{"formula": "AuCuCd4Sn4", "sg": "C2", "xc": "PBEsol", "N(E) within ~0.2 eV of E_F [states/eV per atom]": 0.434}